Boltzmann transport in two models of scattering (r²SCAN's bands fitted to HSE06's, with spin-orbit coupling) run on tetragonal AgGa3Sb2Te2 (P-4m2), temperature: 900, bands: hse06, doping: 19 finished: two-signed thermopower at 900 K = -190 uV/K